DFT results

We ran r²SCAN+rVV10 on K2SnGeCl6 (space group R3, rhombohedral) and found that its electron mass (in the ab plane) is 0.86 m_e and its electron mass (along c) is 0.67 m_e.